Q: What does transition-state theory on rev-vdW-DF2//r2SCAN+rVV10 give for the reaction N-Hf(NH2)2(NEtMe)* + NH3 → N-Hf(NH2)3* + HNEtMe (co-reactant's ligand exchange; following N-H* + Hf(NEtMe)4 → N-Hf(NEtMe)3* + HNEtMe and then N-Hf(NEtMe)3* + NH3 → N-Hf(NH2)(NEtMe)2* + HNEtMe and then N-Hf(NH2)(NEtMe)2* + NH3 → N-Hf(NH2)2(NEtMe)* + HNEtMe; the grafted Hf is bonded to one NH and one NH2 of the surface) on NH2/NH-terminated β-Si3N4(0001) (6.0 NH2 nm⁻², 6.0 NH nm⁻²) (1.50 nm² surface cell) (remark: r2SCAN+rVV10 missed its lab check on barriers)?
A: The log₁₀ of the rate of crossing the barrier from the gas, per free site, in s⁻¹, at p = 1 Torr and T = 100 °C is -0.7, the log₁₀ of the rate of crossing the barrier from the gas, per free site, in s⁻¹, at p = 1 Torr and T = 200 °C is -0.1, the log₁₀ of the rate of crossing the barrier from the gas, per free site, in s⁻¹, at p = 1 Torr and T = 300 °C is 0.4, the log₁₀ of the rate of crossing the barrier from the gas, per free site, in s⁻¹, at p = 1 Torr and T = 400 °C is 0.7, the log10 of the rate constant in s⁻¹ from the adsorbed state at 100 °C is 3.6 and the log10 of the rate constant in s⁻¹ from the adsorbed state at 200 °C is 5.5.

Task: estimate the transition-state theory on rev-vdW-DF2//r2SCAN+rVV10 result for the reaction SiH3CH3(g) → SiH2CH3* + H* (dissociative adsorption) at the two atoms of one dimer (bare Si and bare Si) on clean silicon (001) 2×1 surface with one carbon atom in the nearest like top-layer site not bonded to the site (2.36 nm² surface cell) (remark: r2SCAN+rVV10 missed its lab check on barriers).
Answer: log₁₀ of the rate of crossing the barrier from the gas, per free site, in s⁻¹, at p = 1 Torr and T = 400 °C 2.8, log₁₀ of the rate of crossing the barrier from the gas, per free site, in s⁻¹, at p = 1 Torr and T = 600 °C 2.6, log₁₀ of the rate of crossing the barrier from the gas, per free site, in s⁻¹, at p = 1 Torr and T = 800 °C 2.5, log₁₀ of the rate of crossing the barrier from the gas, per free site, in s⁻¹, at p = 1 Torr and T = 1000 °C 2.5, log10 of the rate constant in s⁻¹ from the adsorbed state at 400 °C 10.0 and log10 of the rate constant in s⁻¹ from the adsorbed state at 600 °C 10.5

Q: What does transition-state theory on RPBE//r2SCAN+rVV10 give for the reaction SiH4(g) + H* → SiH3* + H2(g) (exchange with a surface group; the molecule's Si atom gives one of its own H atoms to the leaving group, and takes the surface's) at a surface Si atom on H-terminated Si(001)-(2×1) under +1.5% in-plane strain (2.44 nm² surface cell) (remark: not checked against measurements)?
A: The log₁₀ of the rate of crossing the barrier from the gas, per free site, in s⁻¹, at p = 1 Torr and T = 400 °C is -12.5, the log₁₀ of the rate of crossing the barrier from the gas, per free site, in s⁻¹, at p = 1 Torr and T = 600 °C is -8.3, the log₁₀ of the rate of crossing the barrier from the gas, per free site, in s⁻¹, at p = 1 Torr and T = 800 °C is -5.6 and the log₁₀ of the rate of crossing the barrier from the gas, per free site, in s⁻¹, at p = 1 Torr and T = 1000 °C is -3.8.

Q: What does transition-state theory on HSE06-D3(BJ)//r2SCAN+rVV10 with a CCSD(T) cluster correction give for the etch step (*Ge)3GeH + HF(g) → (*Ge)3GeF + H2(g) (HF replacing H) on Ge(111):H (1 H per top Ge) (1.25 nm² surface cell) (remark: r2SCAN+rVV10 missed its lab check on barriers)?
A: The base-10 logarithm of the reaction rate in s⁻¹ per unoccupied site, starting from the gaseous reactant at 1 Torr and 25 °C is -23.8, the base-10 logarithm of the reaction rate in s⁻¹ per unoccupied site, starting from the gaseous reactant at 1 Torr and 250 °C is -12.0 and the base-10 logarithm of the reaction rate in s⁻¹ per unoccupied site, starting from the gaseous reactant at 1 Torr and 600 °C is -5.6.

Task: estimate the transition-state theory on rev-vdW-DF2//r2SCAN+rVV10 result for the etch step (*O)2SiF2 + H(g) → (*O)SiF2• + *OH (H• breaking the Si-O back bond, from the O side; once the site has reacted with 1 HF) on a-SiO2 with 4.1 surface OH sites per nm² (starting coordination of one Si at the site: 2 F at 1.57, 1.58 Å + 2 O at 1.60, 1.61 Å, scissile bond 1.61 Å, A_cell = 1.45 nm²) (remark: r2SCAN+rVV10 missed its lab check on barriers; a lower path may exist; one patch of a glass that a learned potential made; one site of one small amorphous model; semilocal DFT tends to lower or remove radicals' barriers; the surface is metastable, as it has a lower form).
Answer: base-10 logarithm of the reaction rate in s⁻¹ per unoccupied site, starting from the gaseous reactant at 1 Torr and 25 °C -15.3, base-10 logarithm of the reaction rate in s⁻¹ per unoccupied site, starting from the gaseous reactant at 1 Torr and 250 °C -6.6 and base-10 logarithm of the reaction rate in s⁻¹ per unoccupied site, starting from the gaseous reactant at 1 Torr and 600 °C -1.9

Task: estimate the transition-state theory on HSE06-D3(BJ)//r2SCAN+rVV10 with a ωB97M-V cluster correction result for the etch step (*Si)2(*SiH)GeH + Cl2(g) → (*Si)2GeHCl + *SiHCl (Cl2 breaking the Ge-Si dimer bond) on Si0.5Ge0.5(100)-2×1 capped with one H per dimer atom (Ge site with initial d(Ge–H) = 1.54 Å and d(Ge–Si) = 2.40, 2.41, 2.44 Å, 1.22 nm² supercell) (remark: r2SCAN+rVV10 missed its lab check on barriers; a lower path may exist; one random arrangement of the alloy).
Answer: log10 of the rate per vacant site in s⁻¹ for barrier crossing from the gas phase, 1 Torr and 25 °C -8.9, log10 of the rate per vacant site in s⁻¹ for barrier crossing from the gas phase, 1 Torr and 250 °C -3.8, log10 of the rate per vacant site in s⁻¹ for barrier crossing from the gas phase, 1 Torr and 600 °C -0.9, log10 of the rate constant (s⁻¹) from the adsorbed state at 25 °C -1.9 and log10 of the rate constant (s⁻¹) from the adsorbed state at 250 °C 4.3

Q: What does transition-state theory on RPBE//r2SCAN+rVV10 give for the etch step *Al + *OH + HF(g) → *Al-F + H2O(g) (HF turning OH into H2O) on (10-10) surface of AlN with one OH bonded to each outermost aluminum atom and one H to each outermost nitrogen atom (0.93 nm² surface cell) (remark: not checked against measurements; the surface is metastable, as it has a lower form)?
A: The base-10 logarithm of the reaction rate in s⁻¹ per unoccupied site, starting from the gaseous reactant at 1 Torr and 600 °C is 1.2, the log10 of the rate constant in s⁻¹ for reaction from the adsorbed state at 25 °C is 4.3, the log10 of the rate constant in s⁻¹ for reaction from the adsorbed state at 250 °C is 7.7 and the log10 of the rate constant in s⁻¹ for reaction from the adsorbed state at 600 °C is 9.5.

Q: What does transition-state theory on r2SCAN+rVV10 give for the reaction Si2H6(g) → Si2H5* + H* (dissociative adsorption; Si2H5 goes to the Ge atom and H to the Ga atom) at the two atoms of one dimer (bare Ge and bare Ga) on clean Ge(001)-(2×1) (2.56 nm² surface cell) (remark: this method missed its lab check on barriers)?
A: The log₁₀ of the rate of crossing the barrier from the gas, per free site, in s⁻¹, at p = 1 Torr and T = 300 °C is 0.4, the log₁₀ of the rate of crossing the barrier from the gas, per free site, in s⁻¹, at p = 1 Torr and T = 400 °C is 0.6, the log₁₀ of the rate of crossing the barrier from the gas, per free site, in s⁻¹, at p = 1 Torr and T = 500 °C is 0.8, the log10 of the rate constant in s⁻¹ from the adsorbed state at 300 °C is 6.5, the log10 of the rate constant in s⁻¹ from the adsorbed state at 400 °C is 7.3 and the log10 of the rate constant in s⁻¹ from the adsorbed state at 500 °C is 8.0.

Q: What does transition-state theory on HSE06-D3(BJ)//r2SCAN+rVV10 give for the reaction H2(g) + C2H5* → H* + C2H6(g) (exchange with a surface group; the molecule's H atom bonds to the surface group's C atom, and the rest of the molecule stays on the surface) at a surface Ga atom on otherwise clean GaN(11-20) (a neighbouring N bears H, 1.14 nm² cell) (remark: not checked against measurements)?
A: The log₁₀ of the rate of crossing the barrier from the gas, per free site, in s⁻¹, at p = 1 Torr and T = 700 °C is -4.0, the log₁₀ of the rate of crossing the barrier from the gas, per free site, in s⁻¹, at p = 1 Torr and T = 900 °C is -2.6 and the log₁₀ of the rate of crossing the barrier from the gas, per free site, in s⁻¹, at p = 1 Torr and T = 1100 °C is -1.7.

Q: What does transition-state theory on r2SCAN+rVV10 give for the reaction SiH4(g) → SiH3* + H* (dissociative adsorption; SiH3 goes to the Sn atom and H to the Ge atom) at neighbouring atoms of two dimers in one row (bare Ge and bare Sn) on clean Ge(001)-2×1 (2.56 nm² cell) (remark: this method missed its lab check on barriers)?
A: The log₁₀ of the rate of crossing the barrier from the gas, per free site, in s⁻¹, at p = 1 Torr and T = 300 °C is -0.5, the log₁₀ of the rate of crossing the barrier from the gas, per free site, in s⁻¹, at p = 1 Torr and T = 400 °C is 0.0, the log₁₀ of the rate of crossing the barrier from the gas, per free site, in s⁻¹, at p = 1 Torr and T = 500 °C is 0.4, the log10 of the rate constant in s⁻¹ from the adsorbed state at 300 °C is 6.1, the log10 of the rate constant in s⁻¹ from the adsorbed state at 400 °C is 6.9 and the log10 of the rate constant in s⁻¹ from the adsorbed state at 500 °C is 7.6.